First-principles data

Zn2CdO3 (#156), neutral missing Cd atom (V_{Cd}), 24-site supercell
functional: PBE
total spin magnetic moment of the cell: 1.969 Bohr magnetons
largest on-site spin moment: 0.355 Bohr magnetons

(010) W6Ta surface (#69), film 4.5 angstroms in thickness
functional: r2SCAN
nearest-neighbor distance averaged over all atoms: 2.605 Å
slab thickness between the outermost nuclei: 2.332 Å
shortest interatomic contact: 2.554 Å